First-principles data

ZnO:Sr (8.33 cat%), layered hexagonal structure with the layers fixed flat, 0 GPa, Zn44Sr4O48 quasirandom supercell, single configuration | r²SCAN+rVV10 (remark: not checked against measurements) | relative energy with respect to the wurtzite phase 118.3 meV per formula unit
zinc blende AlN with Mg on 12.5% of the cation sites and Si on 12.5% of the cation sites, stress-free, one quasi-random Al36Mg6Si6N48 cell | r²SCAN+rVV10 (remark: not checked against measurements) | relative energy with respect to the wurtzite phase 8.1 meV per formula unit
zinc blende Al0.75Sc0.25N with Zn on 18.8% of the cation sites and compensating vacancies on 6.25% of the N sites, stress-free, one quasi-random Al27Sc12Zn9N45 cell | LDA (remark: not checked against measurements) | relative energy with respect to the wurtzite phase 88.7 meV per formula unit
ZnO:Be (25 cat%), layered hexagonal structure with the layers fixed flat, 0 GPa, Zn36Be12O48 quasirandom supercell, single configuration | r²SCAN+rVV10 (remark: not checked against measurements) | relative energy with respect to the wurtzite phase 180.9 meV per formula unit